| Compound | Space group | Functional | ΔE_mix vs. Fmm2 Ag2SnTiTe4 and Fmm2 Au2SnTiTe4 [meV atom⁻¹] |
|---|---|---|---|
| monoclinic AgAuSnTiTe4 | #5 | r2SCAN+D3(BJ) | 0.938 |